First-principles data

perturbation theory for the dielectric response (r2SCAN) predicts that sulfur (R3̄) has an electronic permittivity behind the polarons of 5.23.